Calculated properties

Calculations on MgZnSiO$_{4}$ (space group I2$_{1}$2$_{1}$2$_{1}$, orthorhombic) with SevenNet-l3i5 (machine-learned potential) (remark: without LO-TO splitting) yield a highest optical phonon frequency at Γ of 902 1/cm.
Calculations on ordered W$_{0.5}$Mo$_{0.5}$O$_{3}$ (space group P4mm, tetragonal) with DFT-PBE (remark: without LO-TO splitting) yield a highest optical phonon frequency at Γ of 986 1/cm.
Calculations on TiSiC2 (space group P3m1) with MACE-MPA-0+D3(BJ) (machine-learned potential) (remark: without LO-TO splitting) yield a highest optical phonon frequency at Γ of 716 1/cm.
Calculations on Cr3Si-type V$_{3}$As (+1.5% biaxial strain parallel to (110)) with DFT (LDA) (remark: without LO-TO splitting) yield a highest optical phonon frequency at Γ of 304 1/cm.